Calculated properties

binary-encounter-Bethe (BEB) theory on Hartree-Fock orbitals with an ωB97M-V threshold run on gaseous BCl3, name: boron trichloride (remark: this method missed its lab check) finished: peak total electron-impact ionization cross section = 10.4 Å²
RPBE//rev-vdW-DF2 run on CH2C(O)CHC(CH)O adsorbate on Ir(100) (remark: the same calculation in rev-vdW-DF2 missed its lab check) finished: formation energy (against CH4(g), H2O(g) and H2(g)) = 7.01 eV
r2SCAN with half a core hole run on melt-quenched amorphous InGaZnO4 (quench rate 3 K/ps), O atom (neighbours Ga at 1.81 Å (which has 4 O), Ga at 1.94 Å (5 O), In at 2.29 Å (6 O), In at 2.29 Å (6 O)), defect-free, melt-quenched sample 8, broadened by 1 eV, energy scale aligned to the experimental peak of ZnO (remark: such values missed their lab check; a learned potential made the glass) finished: onset of the O K-edge absorption (where the cross-section reaches 0.25 Mb) = 532.51 eV, centroid of the O K-edge absorption (over 528 to 548 eV) = 539.33 eV, peak energy of the O K-edge absorption (1st of 2 peaks) = 535.1 eV, peak energy of the O K-edge absorption (2nd of 2 peaks) = 539.0 eV
ωB97X-D3(BJ) run on reactant-side complex (gas-phase ligand exchange, TiH3Cl + AlH3 → TiH4 + AlH2Cl), spin-zero state finished: H-Al Mayer bond order (additional bond between the two reactants) = 0.65, total Hirshfeld charge on the first reactant's atoms = -0.17 e
a mean-field microkinetic model on rev-vdW-DF2 (worse than guessing on published processes) run on thermal ALD of Al3Sc on Al/Sc-terminated Al3Sc(111) from Sc(Me-amd)3, then Al(N(CH3)2)3, then H2, doses: 10 Pa for 2 s then 100 Pa for 10 s then 100 Pa for 10 s, with 5 s purges, Me-amd: N,N'-dimethylacetamidinate (remark: this model missed its lab check; the precursor already loosens a ligand as it lands; the model has no sink for the precursor's carbon, so any that stays limits growth; saturation is unsure, as dense layers rebuild the surface; self-limited growth, off the film's composition, with solid ScN favoured) finished: net Al growth per cycle (400 °C) = 0.00 atoms/nm², net Sc growth per cycle (400 °C) = 0.41 atoms/nm²
rev-vdW-DF2 run on a parallel bilayer of MgI2 in AbC BcA stacking, sites lettered from the bottom, anions in capitals (remark: not checked against measurements; sensitive to the choice of valence shells) finished: energy relative to AbC AbC stacking = 3.62 meV per unit cell, interlayer spacing between the facing atomic planes = 3.525 Å
DFT (PBEsol) run on single Ta adatom on 3% biaxially tensile-strained Cu(100) (remark: the same calculation in r2SCAN+rVV10 missed its lab check on metal adatoms; the adatom is metastable, as it's lower once it enters or rearranges the surface; functionals disagree on its spin) finished: adsorption energy from the free atom (negative if bound) = -5.410 eV
r2SCAN meta-GGA run on zinc-blende InP, Mg(In)–P(In) center, charge -1, C1 symmetry, local vibrational mode: the 13th highest of 14 found about its light atoms, in a phonon gap (remark: its lab check passed, but had no case like this; further local modes may be missing) finished: harmonic wavenumber = 202 cm-1, harmonic wavenumber (²⁶Mg in place of ²⁴Mg at the defect's Mg) = 199 cm-1
PW6B95-D3(BJ)//ωB97X-D3(BJ) run on gas-phase protolysis Ti(N(CH3)2)3Cp + HI → Ti(N(CH3)2)2CpI + HN(CH3)2 (remark: the same calculation in ωB97M-V missed its lab check on transition metals' reaction enthalpies) finished: reaction enthalpy at 298 K = -110.0 kJ/mol
rev-vdW-DF2 run on SiH2Cl adsorbed on (112)-oriented, Si-terminated tetragonal WSi2 after prior adsorption of 18.5 W atoms/nm², 1.24 nm² surface supercell (remark: this method missed its lab check on clean surfaces; an adsorbed state may be short-lived; the layer is metastable) finished: formation energy (against SiH4(g), HCl(g) and H2(g)) = -3.79 eV, change in adsorption energy from the clean surface (positive if weaker) = -2.09 eV
HSE06 hybrid DFT run on cubic Y2O3 (Ia-3), F on O's site next to Zr on Y's site, charge +1, spin 1/2, on the Y site with 6 O at a mean 2.28 Å, about C1 symmetry, nucleus: Y with 6 O at 2.24 to 2.33 Å, 3.62 Å from the atom with the most spin finished: net spin on the atom (in its Voronoi cell) = 0.066 electrons, net s spin on the atom (in its PAW sphere) = 0.001 electrons, net p spin on the atom (in its PAW sphere) = 0.009 electrons, net d spin on the atom (in its PAW sphere) = 0.032 electrons, net f spin on the atom (in its PAW sphere) = 0.003 electrons
r2SCAN on HSE06 geometries run on 4H-SiC (P63mc), complex formed by aluminum replacing silicon and vanadium replacing silicon, 4H polytype, charge -1, spin 1/2, on the hexagonal site of Si and the quasi-cubic site of Si, about Cs symmetry, nucleus: C with 2 Si at 1.84 Å, 1 V at 1.92 Å and 1 Al at 2.00 Å, 1.92 Å from the atom with the most spin (remark: in a test radical the isotropic part was over 25% off the all-electron value) finished: isotropic ¹³C hyperfine coupling a = -20.3 MHz, axial ¹³C hyperfine coupling b (A∥ = a + 2b) = -2.57 MHz
DD-r2SCAN run on rutile SnO2, Cd(Sn) center, total spin moment of 2 μB in the 0 charge state and 1 μB in the -1 charge state (remark: such values missed their lab check) finished: emission width at 0 K (electron capture at charge 0) = 0.43 eV, emission width at 0 K (hole capture at charge -1) = 0.44 eV
HSE06 on r2SCAN geometries run on Ga-Zn-O in the amorphous phase (Ga:Zn at. ratio 5:1), Ga atom (bonded to 4 O; 2.38 Å from the defect) at interstitial H (charge +1; as a hydroxyl; nearest metals Ga at 2.4 Å, Ga at 2.4 Å, Ga at 2.8 Å, Ga at 3.0 Å and Ga at 3.1 Å) (remark: such values missed their lab check; a learned potential made the glass; the sign means little, as η is near 1) finished: quadrupole coupling C_Q of ⁷¹Ga = 13.2 MHz
r2SCAN ΔSCF on r2SCAN+rVV10 geometries run on OH-terminated α-cristobalite SiO2(101) bearing 4.9 single Si–OH groups per square nanometer, C atom (in a molecule with no bond to the surface; bonded to 3 H and C; one of 3 alike) of intact adsorbed tBuNH2, θ = 0.61 nm⁻² (remark: its lab check passed, but had no case like this) finished: core-level C 1s binding energy (from the vacuum level of the adsorbate-free surface, calibrated to one measured line) = 290.41 eV
r2SCAN (VASP) run on BAs (F-43m), Ga on B's site at the coherent twin boundary on (111), a rotation twin, charge 0 (remark: not checked against measurements) finished: segregation energy (on the site nearest the fault plane, negative if bound) = -0.097 eV